Simulation summary

| crystal | symmetry | method | result |
|---|---|---|---|
| Cu1 Rh1 Te4 | P2/m | r2SCAN+D4 | V/N 25.0 Å3/atom |
| C12 Cs1 Hf16 Sb8 | P-3m1 | r2SCAN+rVV10 | K0 64 GPa |